Q: What does r2SCAN+rVV10 give for the reaction SnH4(g) → SnH3* + H* (dissociative adsorption; SnH3 goes to the Ge atom and H to the Si atom) at the two atoms of one dimer (bare Si and bare Ge) on otherwise H-covered Si(001)-2×1 (2.36 nm² cell)?
A: The Sn-Ge bond length of the newly formed bond in the product is 2.61 Å and the H-Si bond length of the newly formed bond in the product is 1.49 Å.